Computed values

Zr2Se (C2/m)
functional: DFT (r2SCAN)
ħω_p (intraband, unscreened): 2.02 eV
minimum unscreened plasma energy over polarizations: 1.49 eV
lowest plasmon frequency: 18.24 eV
plasmonic quality factor −ε_1/ε_2 at 633 nm: 0.01
percentage of solar radiation absorbed by an opaque slab: 50 %
fraction of daylight transmitted by a 10-nm-thick film: 33 %

BaLaPd2Sn4 (Amm2)
functional: DFT (r2SCAN)
ħω_p (intraband, unscreened): 4.27 eV
minimum unscreened plasma energy over polarizations: 2.97 eV
lowest plasmon frequency: 11.67 eV
percentage of solar radiation absorbed by an opaque slab: 47 %
fraction of daylight transmitted by a 10-nm-thick film: 31 %
bandwidth of hyperbolic dispersion: 0.00 eV

Ti2Ir5Ge (Pbam)
functional: DFT (r2SCAN)
ħω_p (intraband, unscreened): 2.46 eV
minimum unscreened plasma energy over polarizations: 2.09 eV
percentage of solar radiation absorbed by an opaque slab: 43 %
fraction of daylight transmitted by a 10-nm-thick film: 11 %
bandwidth of hyperbolic dispersion: 0.00 eV
average imaginary part of the interband relative permittivity (800–2500 nm): 27

La3IrIn3Sn2 (P-62m)
functional: DFT (r2SCAN)
ħω_p (intraband, unscreened): 2.49 eV
minimum unscreened plasma energy over polarizations: 2.26 eV
lowest plasmon frequency: 12.68 eV
percentage of solar radiation absorbed by an opaque slab: 48 %
fraction of daylight transmitted by a 10-nm-thick film: 22 %
bandwidth of hyperbolic dispersion: 0.00 eV

Sc5RuAl4 (P4/mmm)
functional: DFT (r2SCAN)
ħω_p (intraband, unscreened): 3.19 eV
minimum unscreened plasma energy over polarizations: 2.99 eV
lowest plasmon frequency: 14.17 eV
percentage of solar radiation absorbed by an opaque slab: 45 %
fraction of daylight transmitted by a 10-nm-thick film: 19 %
bandwidth of hyperbolic dispersion: 0.00 eV

BiPt2Te3 (P-3m1)
functional: r²SCAN+rVV10
ħω_p (intraband, unscreened): 4.61 eV
minimum unscreened plasma energy over polarizations: 3.89 eV
lowest plasmon frequency: 18.37 eV
plasmonic quality factor −ε_1/ε_2 at 633 nm: 0.12
percentage of solar radiation absorbed by an opaque slab: 36 %
fraction of daylight transmitted by a 10-nm-thick film: 21 %

Zr6Pd7Ga16 (Fm-3m)
functional: DFT (r2SCAN)
ħω_p (intraband, unscreened): 2.76 eV
lowest plasmon frequency: 15.69 eV
percentage of solar radiation absorbed by an opaque slab: 43 %
fraction of daylight transmitted by a 10-nm-thick film: 18 %
average imaginary part of the interband relative permittivity (800–2500 nm): 33

BaIr2Zn (R3m)
functional: DFT (r2SCAN)
ħω_p (intraband, unscreened): 4.20 eV
minimum unscreened plasma energy over polarizations: 1.72 eV
lowest plasmon frequency: 10.85 eV
percentage of solar radiation absorbed by an opaque slab: 51 %
fraction of daylight transmitted by a 10-nm-thick film: 35 %
bandwidth of hyperbolic dispersion: 0.29 eV

Mg2PdCu (P4/mmm)
functional: DFT (r2SCAN)
ħω_p (intraband, unscreened): 7.84 eV
minimum unscreened plasma energy over polarizations: 7.75 eV
lowest plasmon frequency: 8.25 eV
plasmonic quality factor −ε_1/ε_2 at 633 nm: 2.0
percentage of solar radiation absorbed by an opaque slab: 19 %
fraction of daylight transmitted by a 10-nm-thick film: 39 %

BaCu2Al2 (I4/mmm)
functional: DFT (r2SCAN)
ħω_p (intraband, unscreened): 5.18 eV
minimum unscreened plasma energy over polarizations: 3.67 eV
lowest plasmon frequency: 11.06 eV
plasmonic quality factor −ε_1/ε_2 at 633 nm: 0.34
percentage of solar radiation absorbed by an opaque slab: 36 %
fraction of daylight transmitted by a 10-nm-thick film: 26 %

Zr3Ni2PtZn3 (P-62m)
functional: DFT (r2SCAN)
ħω_p (intraband, unscreened): 3.76 eV
minimum unscreened plasma energy over polarizations: 3.18 eV
lowest plasmon frequency: 14.46 eV
percentage of solar radiation absorbed by an opaque slab: 42 %
fraction of daylight transmitted by a 10-nm-thick film: 17 %
bandwidth of hyperbolic dispersion: 0.00 eV

LaNi3PdB (P6/mmm)
functional: DFT (r2SCAN)
ħω_p (intraband, unscreened): 3.55 eV
minimum unscreened plasma energy over polarizations: 2.50 eV
lowest plasmon frequency: 19.97 eV
percentage of solar radiation absorbed by an opaque slab: 42 %
fraction of daylight transmitted by a 10-nm-thick film: 19 %
bandwidth of hyperbolic dispersion: 0.00 eV